Relaxed structures from a DFT study of these cases:
- N on O's site with added H near the interface of amorphous Al2O3 on amorphous InGaZnO4
- N on O's site near the interface of amorphous Al2O3 on amorphous InGaZnO4

They can include metastable forms and reference structures, such as a clean host or a free molecule. Learned potentials proposed many of the starting structures, and made any amorphous part.

A periodic cell (Al52Ga20In20O158Zn20), relaxed in r2SCAN:
270
Lattice="11 0 0 0 11 0 0 0 25.6374" pbc="T T T"
O 7.635 9.394 0.143
O 0.308 10.06 0.16
In 2.401 3.881 0.391
O 5.727 7.077 0.599
Zn 3.462 0.682 0.677
Ga 5.513 5.101 1.039
In 3.517 7.485 0.997
Zn 6.836 10.915 0.966
O 5.614 3.132 1.077
O 3.694 5.369 1.139
O 1.415 7.872 1.118
O 9.159 4.353 1.168
In 9.485 9.147 1.195
O 10.83 1.244 1.514
Zn 10.707 3.144 1.539
In 0.153 6.255 1.473
O 3.354 9.912 1.458
O 2.817 2.237 1.655
Zn 1.494 9.809 1.766
O 0.853 4.487 2.353
O 9.406 7.205 2.419
O 8.629 10.671 2.383
O 5.808 0.292 2.55
Ga 5.935 2.178 2.599
O 6.38 5.405 2.729
In 6.552 7.672 2.775
Zn 8.137 4.399 2.864
O 4.307 7.721 2.922
Ga 10.218 0.423 3.033
O 7.668 2.453 3.009
O 0.146 9.74 3.132
In 4.152 9.857 3.398
Ga 2.865 2.14 3.473
O 1.243 6.847 3.628
O 4.647 2.697 3.826
O 9.618 7.258 3.886
Ga 1.501 4.987 4.043
O 2.946 0.429 4.074
In 7.264 10.379 4.064
Zn 5.261 5.033 4.412
Zn 3.177 7.141 4.384
Ga 0.763 8.497 4.412
O 10.235 1.47 4.479
O 1.755 3.106 4.537
O 9.165 4.333 4.508
O 8.371 7.211 4.598
O 3.34 5.275 4.773
O 5.633 9.266 4.771
Zn 8.159 2.498 4.898
O 2.571 8.927 4.882
O 6.447 3.78 5.389
O 6.667 0.973 5.536
Ga 5.355 2.295 5.536
Zn 10.719 3.313 5.473
O 8.763 10.101 5.485
O 0.76 4.986 5.806
In 8.003 5.333 5.915
Zn 2.828 10.777 5.87
O 5.928 6.364 5.983
O 10.937 8.376 6.035
In 10.008 0.537 6.376
In 2.558 3.901 6.487
O 3.885 2.134 6.597
O 9.251 2.533 6.601
In 5.149 8.253 6.562
In 8.894 8.416 6.702
O 1.02 10.782 6.832
Zn 0.208 6.452 6.852
O 4.405 10.334 6.998
O 9.288 6.422 7.318
O 1.034 2.792 7.497
In 6.564 10.945 7.463
Zn 5.629 5.295 7.641
O 7.014 8.809 7.601
O 1.68 7.375 7.658
Ga 0.913 9.066 7.697
O 7.423 4.489 7.792
O 3.995 4.355 7.964
O 8.614 0.379 8.055
Zn 1.682 1.081 8.146
In 8.127 2.586 8.389
O 6.117 1.838 8.474
Ga 4.38 2.573 8.511
O 4.428 8.189 8.625
O 10.216 9.018 8.622
Ga 3.979 10.1 8.811
Zn 8.459 5.571 9.033
O 3.372 1.058 9.152
O 2.152 9.622 9.164
Zn 2.574 7.423 9.31
O 6.059 6.078 9.444
In 0.277 3.154 9.458
O 5.706 10.341 9.636
O 0.334 1.003 9.724
O 9.336 3.809 9.658
In 6.39 8.205 9.65
In 9.565 10.908 9.894
O 1.976 3.977 10.137
O 8.421 7.118 10.246
Ga 10.147 7.883 10.16
O 4.683 3.351 10.384
O 0.618 6.878 10.414
Zn 6.181 1.117 10.452
O 8.126 1.409 10.499
Ga 4.866 5.204 10.519
Zn 2.062 10.931 10.641
O 3.385 6.441 10.745
Ga 3.071 2.957 11.289
O 9.95 9.382 11.305
In 1.419 5.418 11.65
O 2.254 1.423 11.834
In 9.036 2.774 11.766
O 3.164 9.595 11.848
O 10.919 3.671 12.031
Zn 7.648 6.304 11.966
Ga 4.293 7.454 12.032
O 5.77 8.59 12.014
O 5.275 1.236 12.176
O 5.528 5.939 12.175
Zn 4.882 10.385 12.409
O 8.137 4.541 12.451
O 2.973 4.251 12.586
O 10.127 1.152 12.844
Ga 0.952 1.319 13.112
Ga 9.794 8.949 13.075
O 8.26 7.807 13.192
Ga 2.211 9.14 13.37
O 3.242 7.419 13.495
O 0.521 8.243 13.469
Zn 4.427 4.888 13.55
Ga 5.947 1.998 13.676
O 0.609 5.545 13.652
O 7.804 2.183 13.776
Al 10.93 3.963 13.792
Ga 6.652 8.491 13.768
O 1.413 10.769 13.989
O 5.897 3.788 14.078
Al 7.737 4.075 14.103
O 6.211 10.243 14.083
O 0.977 2.671 14.345
O 9.457 9.922 14.578
Al 0.617 6.928 14.658
In 9.3 1.038 14.823
O 9.467 3.884 14.837
O 7.433 5.594 15.071
O 3.063 9.257 15.131
O 5.723 7.655 15.248
Al 3.63 7.543 15.336
O 5.301 1.467 15.383
O 4.132 5.733 15.377
O 10.181 7.201 15.615
O 1.964 6.768 15.732
Al 1.889 10.447 15.708
Al 6.156 10.95 15.689
O 3.05 3.424 15.859
Al 5.819 5.733 15.894
Al 9.811 8.954 16.019
Al 1.363 2.557 16.113
Al 2.467 5.073 16.133
Al 8.62 6.482 16.082
O 7.806 0.278 16.248
O 2.192 1.024 16.323
O 10.513 1.895 16.438
Al 4.577 2.771 16.422
O 8.186 8.246 16.382
O 0.405 9.668 16.425
O 0.682 4.284 16.462
Al 9.834 3.595 16.683
O 5.715 4.122 16.825
O 5.503 9.784 16.823
Al 6.507 8.263 16.942
O 8.047 2.775 17.197
O 8.887 5.13 17.216
O 3.939 7.7 17.291
O 6.631 6.435 17.397
Al 7.276 4.271 17.638
O 2.668 10.166 17.702
Al 7.88 1.137 17.788
O 4.246 1.908 17.919
O 2.59 5.25 17.893
Al 4.152 9.343 17.853
O 1.5 2.546 18.141
Al 0.928 9.577 18.139
Al 2.579 1.045 18.166
Al 2.741 6.911 18.353
Al 1.109 4.34 18.484
O 10.224 3.482 18.564
O 1.348 7.934 18.575
O 10.165 9.08 18.646
O 6.461 0.534 18.679
Al 10.858 1.807 18.74
O 6.77 8.538 18.722
O 9.295 0.813 18.784
O 0.823 0.207 18.888
O 0.061 5.739 18.891
Al 7.192 6.82 19.141
O 7.447 4.673 19.349
Al 9.43 5.026 19.276
Al 10.665 7.421 19.299
O 8.909 6.807 19.386
Al 5.038 1.458 19.45
O 4.551 9.34 19.627
Al 9.453 10.307 19.694
Al 6.371 9.968 19.805
O 3.329 0.808 19.897
O 3.479 6.78 19.951
O 1.835 4.295 20.275
O 5.938 6.383 20.316
O 5.88 2.783 20.399
O 0.39 1.924 20.535
O 7.967 10.196 20.555
Al 6.076 4.613 20.708
Al 4.85 7.763 20.733
Al 0.934 0.206 20.77
O 1.991 9.736 20.84
O 5.543 0.308 20.924
Al 2.936 5.481 21.001
O 0.085 7.451 21.016
Al 3.703 10.366 21.01
O 9.72 4.723 21.054
O 10.399 10.387 21.131
Al 1.302 3.071 21.44
O 6.22 8.736 21.458
O 4.349 4.558 21.587
Al 6.455 1.66 21.715
Al 1.621 8.178 21.775
Al 0.127 5.792 21.857
O 3.652 8.405 21.966
O 1.922 6.369 22.126
Al 7.607 9.532 22.144
O 8.146 2.156 22.155
Al 8.691 3.9 22.214
O 7.111 4.751 22.216
O 2.698 2.409 22.362
O 1.004 0.401 22.582
O 0.634 4.121 22.643
O 3.846 10.928 22.834
Al 4.099 3.34 22.853
Al 10.599 10.216 22.899
O 9.06 9.033 23.014
O 7.035 0.024 23.12
O 5.55 2.316 23.102
Al 2.451 0.907 23.311
O 0.715 8.818 23.292
O 10.23 6.087 23.353
O 5.037 6.481 23.458
Al 6.552 5.731 23.597
Al 4.131 7.93 23.583
Al 8.344 1.229 23.711
Al 5.327 10.776 23.805
O 9.225 3.808 23.916
Al 9.374 7.484 23.874
O 9.892 0.505 24.095
O 7.644 7.05 24.142
Al 10.949 4.376 24.237
O 5.393 9.066 24.242
O 3.957 3.396 24.61
O 2.815 8.072 24.706
O 2.059 0.841 24.979
Al 5.593 2.546 24.999
O 6.564 4.589 24.992
Al 1.024 8.456 25.035
O 7.505 1.997 25.091
Al 6.608 8.127 25.141
O 0.36 2.837 25.225
O 5.216 0.738 25.295
Al 0.287 0.952 25.396
Ga 8.178 3.715 25.434
O 0.952 5.324 25.367
O 10.216 7.729 25.425
